Compound; Space group; Method; Volume [Å³ per atom]
rhombohedral Co4Pd3; R-3m, No. 166; r²SCAN; 12.7
SrAg6Ga2; P4/mmm; r2SCAN+rVV10; 19.3
orthorhombic AuBaIn2; Cmcm, No. 63; r²SCAN; 28.7
orthorhombic MoNb2W; Immm, No. 71; r²SCAN; 16.7
orthorhombic Ge2O5Zn; Cmcm, No. 63; HSE06; 10.7
Sr2Au17; R-3m; r2SCAN+rVV10; 19.6
YFe2B2; I4/mmm; r²SCAN; 11.9
monoclinic CrRh5; C2/m, No. 12; r²SCAN; 13.7